Q: What does rev-vdW-DF2 give for adsorbed SiH3CH3 on NiSi(111) (mixed Ni/Si termination, Cl precoverage 6.9 nm⁻²) (periodic surface cell of 1.16 square nanometres)?
A: The smallest bond length between Si of the adsorbate and Ni of the surface is 2.82 Å, the smallest bond length between H of the adsorbate and Ni of the surface is 1.64 Å, the intramolecular C–H bond length of the adsorbed species is 1.10 Å, the intramolecular C–Si bond length of the adsorbed species is 1.87 Å and the longest silicon-hydrogen bond length in the adsorbate is 1.57 Å.

Q: What does rev-vdW-DF2 give for SiHCl2 on CH2CHCH2-precovered (2.9 nm⁻²) Ni-terminated δ-Ni2Si(100), b<a<c (periodic surface cell of 1.05 square nanometres)?
A: The smallest bond length between Si of the adsorbate and Ni of the surface is 2.22 Å, the intramolecular Cl–Si bond length of the adsorbed species is 2.12 Å and the intramolecular Si–H bond length of the adsorbed species is 1.50 Å.